Calculated properties

Crystal	System	Method	Remark	Result
fluorosilicate glass (SiOF) with 7 atomic percent fluorine (model composition Si36F8O68)	reaction Si-O + HBr → Si-Br + H-O of one molecule with one Si-O bond, minimum over the sampled bonds of this type	r2SCAN on r2SCAN+rVV10 geometries	the same calculation in r2SCAN+rVV10 missed its lab check on reaction energies; the glass is a bond-switching model	product-state energy with the free molecule plus empty glass as the zero of energy (negative = more stable) 0.09 eV
reaction Ni(Me-amd)2* → Ni(Me-amd)* + Me-amd* on Al-terminated NiAl(100)	Me-amd: N,N'-dimethylacetamidinate	r2SCAN+rVV10//rev-vdW-DF2	this method puts whole depositions too far uphill	ΔE_rxn (species adsorbed separately) -0.75 eV
silicon-rich hydrogenated amorphous silicon nitride (SiN:H) with 13% H (modelled as Si52N56H16)	reaction Si-Si + H2 → Si-H + H-Si of one molecule with one Si-Si bond, at one 2.6 Å bond picked for a low transition state, with the attacked Si bonded to 2 N and 2 Si, and the leaving Si to 1 N and 3 Si at angles of 109°, 112° and 126° to the bond	PBE0-D3(BJ) on r2SCAN+rVV10 geometries	the same calculation in r2SCAN+rVV10 missed its lab check on reaction energies; the glass is a bond-switching model	product-state energy with the free molecule plus empty glass as the zero of energy (negative = more stable) -0.36 eV
reaction H2* + Br* → HBr* + H* on Si/Ti-terminated C54-TiSi2(131) (axes a < b < c)	-	RPBE//rev-vdW-DF2	not checked against measurements	ΔE_rxn (species adsorbed separately) 1.55 eV
elementary step CH3CH2I* → C2H5* + I* on I-covered Mo(110) with 5.3 preadsorbed I atoms per nm²	surface cell area 1.12 nm²	rev-vdW-DF2	not checked against measurements; the layer rearranges into a higher form than its reference, and a lower one may exist	ΔE_rxn (species adsorbed separately) -0.99 eV
hydroxylated wurtzite ZnO(10-10) with 3.0 terminal OH, 3.0 bridging OH and 3.0 H2O per nm²	reaction O-H* + MgCp2 → O-Mg(C5H5)* + CpH (first ligand exchange), 1.34 nm² surface cell	r2SCAN+rVV10	not checked against measurements	overall reaction energy at the best site found, separated reactants to separated products -1.30 eV
the reaction SiH3CH3* → CH3* + SiH3* on W(110)	-	r2SCAN+rVV10//rev-vdW-DF2	not checked against measurements	ΔE_rxn (species adsorbed separately) -0.04 eV
elementary step NH2(ads) + O(ads) → NH(ads) + OH(ads) on tetragonal MoSi2(110) (Mo/Si termination)	-	r2SCAN+rVV10//rev-vdW-DF2	not checked against measurements	ΔE_rxn (species adsorbed separately) 0.07 eV
α-cristobalite SiO2(101) with 4.9 single silanols per nm²	reaction O-Zr(NEtMe)3* + OH → O-Zr(NEtMe)2(NMeCHMe)* + H2O (hydrogen abstraction by a radical; following O-H* + Zr(NEtMe)4 → O-Zr(NEtMe)3* + HNEtMe; the grafted Zr is bonded to one O and one OH of the surface), 1.63 nm² cell	r2SCAN+rVV10	not checked against measurements	final-state energy with the by-product desorbed, referenced to the isolated reactants -1.37 eV
bond-breaking step CH3CH2I* → CH3CHI* + hydrogen adatom on iridium (111) with a preadsorbed CH2CHCH2 density of 2.9 nm⁻²	surface cell area 1.03 nm²	rev-vdW-DF2	not checked against measurements	ΔE_rxn (species adsorbed separately) -0.13 eV
amorphous hydrogenated silicon carbide (a-SiC:H) containing 42 at.% hydrogen (Si40C44H60 model)	reaction Si-Si + H2S → Si-SH + H-Si of one molecule with one Si-Si bond, minimum over the sampled bonds of this type	r2SCAN on r2SCAN+rVV10 geometries	the same calculation in r2SCAN+rVV10 missed its lab check on reaction energies; the glass is a bond-switching model	product-state energy with the free molecule plus empty glass as the zero of energy (negative = more stable) 0.30 eV
amorphous GeO2	reaction Ge-O + HCl → Ge-Cl + H-O of one molecule with one Ge-O bond, lowest found in a search over such bonds	PBE0-D3(BJ) on r2SCAN+rVV10 geometries	the same calculation in r2SCAN+rVV10 missed its lab check on reaction energies; a learned potential made the glass; the attacked bond doesn't fully break	product-state energy with the free molecule plus empty glass as the zero of energy (negative = more stable) -0.89 eV
reaction Ru(acac)2(CO)2* + O* → Ru(acac)2(CO)* + CO2* on Ru(10-15)	acac: acetylacetonate	RPBE//rev-vdW-DF2	this method puts whole depositions too far uphill	ΔE_rxn (species adsorbed separately) -0.68 eV
bare bixbyite Y2O3(111)	ligand transfer O* + SiF4 → O-SiF3* + F*, which hands F to a top Y atom (originally bonded to 5 O), 1.94 nm² cell	HSE06-D3(BJ)//r2SCAN+rVV10	not checked against measurements; the ligand ends on another atom	reaction energy referenced to the separated reactants -2.85 eV
fluorinated β-phase Ga2O3(010) with 11.6 F per square nanometre	ligand transfer F* + SiH2Cl2 → Cl* + SiH2FCl, which hands Cl to a top Ga atom (originally bonded to 3 F and 2 O), 1.37 nm² surface cell	HSE06-D3(BJ)//r2SCAN+rVV10	not checked against measurements; the ligand ends on another atom; the surface is metastable, as it has a lower form	reaction energy from the deepest bound state found to the separated products 0.89 eV
reaction Ta(N(CH3)2)5(NH2)* + H* → Ta(N(CH3)2)4(NH2)* + HN(CH3)2* on N-terminated ε-TaN(10-11)	-	RPBE//rev-vdW-DF2	this method puts whole depositions too far uphill	ΔE_rxn (species adsorbed separately) -2.08 eV
Si(100)-(2×1):F with one F on each dimer atom	etch step F(g) → F (on its neighbour Si), with the surface's Si-Si parted (the first reaction of F• near the C-Si back bond of (*Si)CF3; once the site has reacted with 2 F2; C in place of the reacting Si atom), 1.18 nm² surface cell	HSE06-D3(BJ)//r2SCAN+rVV10 with a ωB97M-V cluster correction	not checked against measurements	reaction energy referenced to the separated reactants -3.43 eV
otherwise clean (10-10)-oriented InN surface	reaction SiH3* → SiH2* + H* (decomposition of an adsorbed fragment; the group's H moves to a surface N atom that is two bonds from its site, and its Si atom bonds to a surface In atom that is three or more bonds from its site) at two bonded surface atoms (In-H and N-SiH3), 1.61 nm² surface cell	rev-vdW-DF2//r2SCAN+rVV10	not checked against measurements; other bonds change too; the product isn't quite the equation's	Δ_rE 0.23 eV
bond-breaking step COOH* → CO2* + hydrogen adatom on rhodium (211) with a preadsorbed CO density of 5.6 nm⁻²	surface cell area 1.07 nm²	optB88-vdW//rev-vdW-DF2	not checked against measurements	ΔE_rxn (species adsorbed separately) 0.06 eV
elementary step SiH3CH3* → SiH2CH3* + H* on the Ni/Si-terminated NiSi(111) surface precovered by 1.3 iPr-amd nm⁻²	1.54 nm² cell, iPr-amd: N,N'-diisopropylacetamidinate	optB88-vdW//rev-vdW-DF2	not checked against measurements; an adsorbed state may be short-lived	ΔE_rxn (species adsorbed separately) -0.89 eV
the reaction Hf(CH3)(NH3)Cp2* → Hf(CH3)(NH2)Cp2* + H* on Hf/N-terminated HfN(100)	-	rev-vdW-DF2	this method puts whole depositions too far uphill	ΔE_rxn (species adsorbed separately) -2.11 eV
elementary step CO2* → CO* + O* on the CO-precovered (3.0 per nm²) Si-terminated Mo3Si(110) surface	surface cell area 1.35 nm²	RPBE//rev-vdW-DF2	not checked against measurements	ΔE_rxn (species adsorbed separately) -1.21 eV
Langmuir–Hinshelwood reaction between Hf(CH3)2* and H* giving Hf(CH3)* and CH4* on Si-terminated HfSi(210) (axis convention b < c < a)	-	optB88-vdW//rev-vdW-DF2	this method puts whole depositions too far uphill	ΔE_rxn (species adsorbed separately) 0.42 eV
CH3NC(CH3)(O)NCH3* → Me-amd* + O* on the Co(0001) surface	Me-amd: N,N'-dimethylacetamidinate	RPBE//rev-vdW-DF2	not checked against measurements	ΔE_rxn (species adsorbed separately) -1.47 eV
loss of one H atom from adsorbed CH3CH to the Al/Ru-terminated RuAl(110) surface, leaving CH3C* and H*	-	rev-vdW-DF2	not checked against measurements	ΔE_rxn (species adsorbed separately) -0.82 eV
hydrogenated amorphous carbon (a-C:H) with 36% H (modelled as C96H54)	reaction C=C + NH3 → C(NH2)-CH of one molecule with one C=C bond, at one 1.34 Å bond picked as typical, with the attacked C bonded to 1 H and 2 C, and the double bond's other C to 3 C at angles of 117° and 126° to the bond	PBE0-D3(BJ) on r2SCAN+rVV10 geometries	the same calculation in r2SCAN+rVV10 missed its lab check on reaction energies; the glass is a bond-switching model	product-state energy with the free molecule plus empty glass as the zero of energy (negative = more stable) 1.13 eV
reaction Pt(CH3)3(Cp)* + H* → Pt(CH3)3* + CpH* on Pt(111)	-	RPBE//rev-vdW-DF2	this method puts whole depositions too far uphill	ΔE_rxn (species adsorbed separately) -1.77 eV
amorphous TiSi2O6	reaction Ti-O + NH3 → Ti-NH2 + H-O of one molecule with one Ti-O bond, lowest found in a search over such bonds	rev-vdW-DF2 on r2SCAN+rVV10 geometries	the same calculation in r2SCAN+rVV10 missed its lab check on reaction energies; a learned potential made the glass; the search is unsure in glasses with a metal	product-state energy with the free molecule plus empty glass as the zero of energy (negative = more stable) -0.76 eV
clean Ta(110)	reaction Co(C5H5)(CO)* → Co(C5H5)* + CO* (further dissociation; following CoCp(CO)2 → Co(C5H5)(CO)* + CO*; the grafted Co is bonded to four Ta of the surface), 1.23 nm² surface cell	RPBE//r2SCAN+rVV10	not checked against measurements	Δ_rE -0.19 eV
β-Si3N4(0001) with 6.0 NH2 and 6.0 NH per nm²	etch step (*N)2(*NH)Si(NH2) + HF(g) → (*N)(*NH)SiF(NH2) + *NH (HF breaking the Si-N back bond (to *N)), 1.50 nm² cell	ωB97M-V//r2SCAN+rVV10 with a CCSD(T) cluster correction	not checked against measurements	reaction energy referenced to the separated reactants 0.04 eV
InGaZnO4 glass	reaction In-O + HCl → In-Cl + H-O of one molecule with one In-O bond, a single representative In–O bond, 2.09 Å, whose attacked In has 5 O nearest neighbours and whose leaving O has 1 Ga, 1 Zn and 1 In at angles of 102° and 137° to it	r2SCAN+rVV10	this method missed its lab check on reaction energies; a learned potential made the glass; other bonds change too; the search is unsure in glasses with a metal; the molecule falls apart with no barrier; the attacked bond doesn't fully break	product-state energy with the free molecule plus empty glass as the zero of energy (negative = more stable) 0.84 eV
the reaction SiCHCH2* → CH2CH* + Si* on Al/Cu-terminated θ-CuAl2(101)	-	RPBE//rev-vdW-DF2	not checked against measurements	ΔE_rxn (species adsorbed separately) -0.29 eV